When Co$_{7}$Al$_{2}$Ru$_{3}$ (No. 156) is calculated with DFT-PBEsol, the mean atomic volume is 11.6 Å³ per atom.